Simulation summary

PBEsol predicts that interstitial B diffusion in zinc-blende GaSb (space group #216) (path: the lowest for long-range travel, charge +1) (remark: not checked against measurements) has a migration barrier of 0.98 eV.
PBEsol on r2SCAN geometries gives Os migration by the vacancy mechanism in Mo2C (space group Pbcn) (on Mo's site, paired with a vacancy of Mo, axes a < c < b) (remark: not checked against measurements; activation energies built on it missed their lab check) a migration barrier (within the (010) plane) of 2.83 eV, a upper bound on the migration barrier (in all three dimensions) of 3.04 eV and a top of the highest hop in which the guest moves (above the lowest guest-vacancy pair) of 2.59 eV.
RPBE on r2SCAN geometries predicts that In migration by the interstitial mechanism in MoP (space group P-6m2) (remark: not checked against measurements) has a migration barrier (within the (001) plane) of 2.26 eV, a migration barrier (in all three dimensions) of 2.72 eV, a solution energy at the highest saddle (against bulk In) of 9.86 eV, an energy of the true interstitial above the lowest form, where it takes a host atom's site of 2.19 eV and a migration barrier as a true interstitial, never resting on a host atom's site of 0.53 eV.
optB86b-vdW on r2SCAN geometries predicts that vacancy-mediated migration of Zn in HfB2 (space group #191) (occupying the Hf lattice site, associated with a missing Hf atom) (remark: not checked against measurements; an upper bound; activation energies built on it missed their lab check) has a migration barrier (within the (001) plane) of 4.83 eV, a upper bound on the migration barrier (in all three dimensions) of 8.86 eV and a top of the highest hop in which the guest moves (above the lowest guest-vacancy pair) of 0.05 eV.
RPBE on r2SCAN geometries gives vacancy-mediated migration of vanadium in Al2Au (space group #225) (occupying the Al lattice site, associated with a missing Al atom) (remark: not checked against measurements; activation energies built on it missed their lab check) a migration barrier (in all three dimensions) of 1.17 eV and a top of the highest hop in which the guest moves (above the lowest guest-vacancy pair) of 1.17 eV.
PBEsol predicts that interstitial B diffusion in zinc-blende ZnS (path: the lowest for long-range travel, charge -1) (remark: not checked against measurements) has a migration barrier of 0.61 eV.
PBEsol on r2SCAN geometries predicts that Mn migration by the vacancy mechanism in Ni2Si (space group Pnma) (on Ni's site, paired with a vacancy of Ni, axes b < a < c) (remark: not checked against measurements; activation energies built on it missed their lab check) has a migration barrier (along [010]) of 1.43 eV, a upper bound on the migration barrier (within the (100) plane) of 1.63 eV, a upper bound on the migration barrier (in all three dimensions) of 1.83 eV and a top of the highest hop in which the guest moves (above the lowest guest-vacancy pair) of 1.83 eV.
optB86b-vdW on r2SCAN geometries gives interstitial Na diffusion in NbC (space group #225) (remark: not checked against measurements; sensitive to the numerical settings) a migration barrier (in all three dimensions) of 1.49 eV, a solution energy at the highest saddle (against bulk Na) of 10.71 eV and a migration barrier as a true interstitial, never resting on a host atom's site of 0.83 eV.
r²SCAN gives diffusion of the pair of substitutional B and a vacancy on Si sites in bulk tetragonal MoSi2 (remark: this method missed its lab check) a migration barrier of 0.61 eV.
r²SCAN predicts that vacancy-mediated migration of Zr in IrO2 (space group #136) (occupying the Ir lattice site, associated with a missing Ir atom) (remark: not checked against measurements; a structure wasn't relaxed in its final electronic state; activation energies built on it missed their lab check) has a migration barrier (along [001]) of 4.96 eV, a upper bound on the migration barrier (in all three dimensions) of 5.09 eV and a top of the highest hop in which the guest moves (above the lowest guest-vacancy pair) of 2.71 eV.
RPBE gives diffusion of the pair of substitutional In and a vacancy on Ni sites along the Σ5 (310)[001] symmetric tilt grain boundary in CsCl-type NiAl (remark: not checked against measurements; a lower path may exist) a migration barrier (along [001]) of 1.93 eV, a migration barrier in the easiest direction minus the bulk's of -0.42 eV and a migration barrier in the easiest direction minus the bulk's, plus the segregation energy of -2.87 eV.
optB86b-vdW on r2SCAN geometries predicts that vacancy-mediated migration of Sb in Os (space group #194) (occupying the Os lattice site, associated with a missing Os atom) (remark: not checked against measurements) has a migration barrier (within the (001) plane) of 3.36 eV, a upper bound on the migration barrier (in all three dimensions) of 3.49 eV, a top of the highest hop in which the guest moves (above the lowest guest-vacancy pair) of 0.96 eV and a solute-vacancy binding energy (positive if they attract) of 0.97 eV.
PBEsol gives diffusion of the Ru vacancy along the coincidence interface of RuAl(110) with Ti-terminated TiN(111) (commensurate 13:21 interface supercell, rotated 11.3°, TiN strained 1.7%/-1.2%) (remark: the same calculation in r2SCAN missed its lab check; an idealized interface) a migration barrier (along [001]) of 2.47 eV, a migration barrier (along [1-10]) of 2.42 eV, a migration barrier in the easiest direction minus the bulk's of 0.23 eV and a migration barrier in the easiest direction minus the bulk's, plus the segregation energy of -0.15 eV.
r²SCAN gives a missing tungsten atom on the C11b WSi2(110) surface terminated by both silicon and tungsten (without surface reconstruction) (remark: this method missed its lab check on pure metals' adatoms; this ideal face wouldn't be stable in equilibrium) a migration barrier (along [-110]) of 1.97 eV.
RPBE on r2SCAN geometries predicts that vacancy-mediated migration of vanadium in MoN (space group #62) (replacing molybdenum, paired with a molybdenum vacancy, with b < c < a) (remark: not checked against measurements; the perfect host can distort, which makes this less sure; activation energies built on it missed their lab check) has a migration barrier (along [010]) of 2.24 eV, a upper bound on the migration barrier (within the (100) plane) of 2.41 eV, a upper bound on the migration barrier (in all three dimensions) of 2.84 eV and a top of the highest hop in which the guest moves (above the lowest guest-vacancy pair) of 2.11 eV.
PBEsol on r2SCAN geometries predicts that vacancy-mediated migration of Ti in AlOs (space group #221) (Ti substituting for Os together with an Os vacancy as the initial state, whose lowest-energy solute-vacancy complex places Ti on an Al site) (remark: not checked against measurements; an upper bound; activation energies built on it missed their lab check) has a migration barrier (in all three dimensions) of 3.32 eV and a top of the highest hop in which the guest moves (above the lowest guest-vacancy pair) of 1.81 eV.
optB86b-vdW on r2SCAN geometries gives vacancy-mediated migration of Sn in AlTi2N (space group #194) (occupying the Al lattice site, associated with a missing Al atom) (remark: not checked against measurements; activation energies built on it missed their lab check) a migration barrier (within the (001) plane) of 0.71 eV and a top of the highest hop in which the guest moves (above the lowest guest-vacancy pair) of 0.60 eV.
PBEsol predicts that diffusion of the Pt_Ag-V_Ag complex in fcc Ag (path: the lowest for long-range travel) has a migration barrier of 1.33 eV.
PBEsol gives diffusion of the Nb_Au-V_Au complex in fcc Au (path: the lowest for long-range travel) a migration barrier of 1.74 eV.
r²SCAN predicts that interstitial Hf diffusion in cubic Y2O3 (space group #206) (path: the lowest for long-range travel, charge +2) (remark: not checked against measurements) has a migration barrier of 2.13 eV, a migration volume (positive if pressure raises the barrier) of 5.0 Å³, a slope of the migration barrier with tensile biaxial strain in the (001) plane (minimum over orientations) of -176 meV/%, a slope of the migration barrier with tensile biaxial strain in the (001) plane (maximum over orientations) of 63 meV/%, a slope of the migration barrier with tensile strain under uniaxial stress along [110] (minimum over orientations) of -158 meV/% and a slope of the migration barrier with tensile strain under uniaxial stress along [110] (maximum over orientations) of 105 meV/%.
r²SCAN predicts that Zn migration by the vacancy mechanism in CaF2 (space group Fm-3m) (path: the lowest for long-range travel, on Ca's site, paired with a vacancy of Ca, charge -2) (remark: not checked against measurements) has a migration barrier of 1.77 eV.
r²SCAN gives Zn migration by the interstitial mechanism in wurtzite BeO (space group P63mc) (path: the lowest for long-range travel within one plane, charge +2) (remark: not checked against measurements) a migration barrier of 1.08 eV, a migration volume (positive if pressure raises the barrier) of 0.8 Å³, a slope of the migration barrier with tensile biaxial strain in the (001) plane of 13 meV/%, a slope of the migration barrier with tensile strain under uniaxial stress along [100] (minimum over orientations) of -2 meV/% and a slope of the migration barrier with tensile strain under uniaxial stress along [100] (maximum over orientations) of 15 meV/%.
PBEsol gives diffusion of the pair of substitutional P and a vacancy on Ni sites in bulk MnP-type NiSi (remark: not checked against measurements; the defect's lowest form includes an antisite, and might come apart) a migration barrier of 2.33 eV.
r²SCAN predicts that diffusion of the pair of substitutional S and a vacancy on Si sites along the coincidence interface of tetragonal MoSi2(110) with bcc Ta(110) (3:7 lattice match, 24.7° rotation, strains of 1.4% and -3.1% in Ta) (remark: this method missed its lab check; an idealized interface) has a migration barrier (along [-111]) of 2.03 eV, a migration barrier (in the plane, perpendicular to [-111]) of 2.03 eV, a migration barrier in the easiest direction minus the bulk's of 0.88 eV and a migration barrier in the easiest direction minus the bulk's, plus the segregation energy of -0.60 eV.